First-principles data

## 2H-MoS2 (P63/mmc) with Si on 2.08% of the S sites (7.7×10²⁰ cm⁻³), bulk layered crystal, periodic array of neutral dopants, at the undoped r2SCAN+rVV10 lattice, no spin-orbit coupling
HSE06 on r²SCAN+rVV10 geometries results
remark: not checked against measurements
shift of the conduction band edge on doping (aligned at the host's cores): 0.013 eV
spectral weight kept by the conduction band edge: 96 %
share of the conduction band edge on Si: 0.1 %

## 4H polytype of SiC (P6₃mc) in which beryllium occupies 1.56% of the carbon sites (7.6×10²⁰ dopants per cm³), periodic array of neutral dopants, site beside 4 Si (quasi-cubic), at the undoped r2SCAN lattice, site symmetry 3m, no spin-orbit coupling
LAK on r²SCAN geometries results
remark: not checked against measurements; another form is close in energy, and other methods may prefer it
shift of the conduction band edge on doping (aligned at the host's cores): 0.061 eV
spectral weight kept by the conduction band edge: 97 %
share of the conduction band edge on Be: 0.8 %
spin splitting of the conduction band edge (minority minus majority): 0.029 eV

## Be-substituted 3C-SiC (F-43m) at a doping level of 1.5×10²¹ atoms/cm³ (3.12% of C lattice positions), periodic array of neutral dopants, at the undoped r2SCAN lattice, site symmetry -42m, no spin-orbit coupling
TASK on r²SCAN geometries results
remark: not checked against measurements; another form is close in energy, and other methods may prefer it
shift of the conduction band edge on doping (aligned at the host's cores): 0.102 eV
spectral weight kept by the conduction band edge: 96 %
share of the conduction band edge on Be: 1.8 %
spin splitting of the conduction band edge (minority minus majority): 0.060 eV

## Be-substituted 3C-SiC (F-43m) at a doping level of 1.5×10²¹ atoms/cm³ (3.12% of Si lattice positions), periodic array of neutral dopants, at the undoped r2SCAN lattice, site symmetry 3m, no spin-orbit coupling
r2SCAN results
remark: not checked against measurements; another form is close in energy, and other methods may prefer it; its carriers are neither clearly free nor bound
shift of the conduction band edge on doping (aligned at the host's cores): 0.147 eV
spectral weight kept by the conduction band edge: 99 %
share of the conduction band edge on Be: 0.6 %
spin splitting of the conduction band edge (minority minus majority): 0.008 eV

## 4H-SiC (space group P6₃mc) in which Be replaces 2.78% of the C atoms (1.3×10²¹ cm⁻³), periodic array of neutral dopants, site beside 4 Si (quasi-cubic), at the undoped r2SCAN lattice, site symmetry 3m, no spin-orbit coupling
LAK on r²SCAN geometries results
remark: not checked against measurements; another form is close in energy, and other methods may prefer it
shift of the conduction band edge on doping (aligned at the host's cores): 0.119 eV
spectral weight kept by the conduction band edge: 95 %
share of the conduction band edge on Be: 0.9 %
spin splitting of the conduction band edge (minority minus majority): 0.054 eV

## Te-doped AlN (P63mc, 2.78% of N sites substituted, 1.3×10²¹ cm⁻³), periodic array of neutral dopants, at the undoped r2SCAN lattice, site symmetry m, no spin-orbit coupling
LAK on r²SCAN geometries results
remark: not checked against measurements
shift of the conduction band edge on doping (aligned at the host's cores): -0.093 eV
spectral weight kept by the conduction band edge: 65 %
share of the conduction band edge on Te: 0.8 %
spin splitting of the conduction band edge (minority minus majority): -0.104 eV